DFT results

Crystal, Space group, Theory, Result
trigonal Sc3Pd4In2, "P-3m1, #164", r²SCAN, shortest Sc–Pd distance 2.74 angstrom; shortest Pd–In distance 2.78 angstrom
monoclinic Na3Y2PuO6, "C2/m, #12", r²SCAN, magnetic moment per atom 0.0 μ_B/atom
monoclinic Cs2GeF4, "P21/m, #11", r²SCAN, formation enthalpy -2.7 eV atom⁻¹
monoclinic C12H8BrFO, "Cc, #9", r2SCAN+rVV10 shifted to the HSE06 gap, static index of refraction (electronic only) 1.80; ε∞ 3.23; index of refraction at 589 nm 1.85; static electronic birefringence 0.201; birefringence at 589 nm 0.225; Abbe number 22